Q: What does HSE06 give for La5ScO9 (Cm)?
A: The Γ-point frequency of the computational cell's topmost phonon branch is 618.3 cm-1.